Simulation summary

Formula  Symmetry  Case  Method  Result
Pd4Cu3Ge  I4/mmm  (100) surface  r2SCAN meta-GGA  workfunction 4.84 eV
Y4As3Se  I4/mmm  -  r2SCAN+rVV10  heat of formation -1.95 eV per atom